DFT results

With G₀W₀@r2SCAN, we obtain for barium tetrafluoroberyllate in #88 (start: r²SCAN) a least direct gap by G0W0 from r2SCAN of 12.04 eV and an excess of the least direct gap over the band gap by G0W0 from r2SCAN of 0.10 eV. With G₀W₀@r2SCAN, we obtain for Hf3TaO7N in P1 a least direct gap by G0W0 from r2SCAN of 4.94 eV and an excess of the least direct gap over the band gap by G0W0 from r2SCAN of 0.23 eV.